{"formula": "InGaZnO4 in a low-density amorphous state at 5.24 g/cm³", "case": "O atom (neighbours In at 2.12 Å (which has 4 O), In at 2.15 Å (5 O), Zn at 2.15 Å (4 O); 2.22 Å from the defect) at an O vacancy (charge +2; the missing O was bonded to 1 In, 1 Ga and 1 Zn; nearest metals In at 1.8 Å, Zn at 2.1 Å, Ga at 2.5 Å, Zn at 2.8 Å and Zn at 3.1 Å), 1 eV broadening, energy scale calibrated to ZnO's measured peak", "xc": "r²SCAN with a full core hole", "remark": "such values missed their lab check; a learned potential made the glass; includes a lasting rearrangement of the glass", "onset of the O K-edge absorption (where the cross-section reaches 0.25 Mb) [eV]": 530.71, "centroid of the O K-edge absorption (over 528 to 548 eV) [eV]": 537.78, "peak energy of the O K-edge absorption (1st of 3 peaks) [eV]": 532.0, "peak energy of the O K-edge absorption (2nd of 3 peaks) [eV]": 536.2, "peak energy of the O K-edge absorption (3rd of 3 peaks) [eV]": 540.0}